Simulation summary

ZnO, substitutional lithium on the zinc site next to substitutional lithium on the zinc site, charge -1, spin 1/2, about C1 symmetry, nucleus: Zn with 4 O at 1.94 to 1.99 Å, 1.99 Å from the atom with the most spin by DD-PBE0 on HSE06 geometries => quadrupole coupling eQVzz/h of ⁶⁷Zn 11.5 MHz, net spin on the atom (in its Voronoi cell) 0.009 electrons
InGaZnO4 [P2/m], W on Ga's site, Ga and Zn ordered in rows, charge +2, spin 1/2, about Cs symmetry, nucleus: Zn with 4 O at 1.92 to 2.06 Å, 3.3 Å from the atom with the most spin, mean of 2 alike by DD-PBE0 on HSE06 geometries (remark: sensitive to the k-mesh) => quadrupole coupling eQVzz/h of ⁶⁷Zn 14.4 MHz, net spin on the atom (in its Voronoi cell) 0.001 electrons